Within PBE+U, magnesium metavanadate in C2/m, No. 12 is found to have a calculated smallest direct gap of 2.755 eV.
Within LDA, the InGa2Al2As5 (11-20) surface in R3m, No. 160 (t_film = 6.1 Å) is found to have a calculated smallest direct gap of 0.449 eV.